DFT results

formula; space group; method; result
monoclinic TlCrF4; C2/c; r2SCAN+U; splitting between the top valence band and the next same-spin band 0.01 eV
monoclinic Ba2Ni5Si4; C2/m; r²SCAN; theoretical band gap 0.00 eV